First-principles data

crystal & symmetry & method & remark & result \\
\hline
BeSiN2 (beryllium silicon nitride) & P212121 & HSE06 & - & magnetic moment 0.0 μB per atom \\
EuAg23MgRh7F48 & P1 & r2SCAN & - & density 6.51 g/cm³; energy above competing phases 15 meV/atom; cohesive energy 3.52 eV/atom; states at Fermi level 0.10 per eV per atom \\
Ti13Si4B22 & Pmmm & PBEsol & - & bulk modulus 236 GPa \\
Ba8Sr7Eu(O2)16 & P1 & r2SCAN & the magnetic order is undecided & largest atomic moment 6.68 μB; magnetisation 0.11 T; lead of parallel spins over the best other order 0.0 meV per magnetic atom \\